## KNaPH (#156), Ba-on-K substitution (Ba$_{K}$), 1 in 18
HSE06 hybrid DFT results
calculated maximum bandgap in the neighbourhood of the Fermi energy: 1.592 eV
largest on-site spin moment: 0.005 μB